First-principles data

Q: What does DFT-r2SCAN give for tetragonal Y₂PdPt₄Al₃ (P4̄m2)?
A: The mean Bader basin volume (Y) is 15.2 Å³, the mean Bader basin volume (Pd) is 20.0 Å³, the mean Bader basin volume (Pt) is 27.7 Å³ and the mean Bader basin volume (Al) is 7.2 Å³.

Q: What does DFT-r2SCAN give for trigonal MgAg₂In₂ (P3̄m1)?
A: The mean Bader basin volume (Mg) is 7.3 Å³, the mean Bader basin volume (Ag) is 24.7 Å³ and the mean Bader basin volume (In) is 24.9 Å³.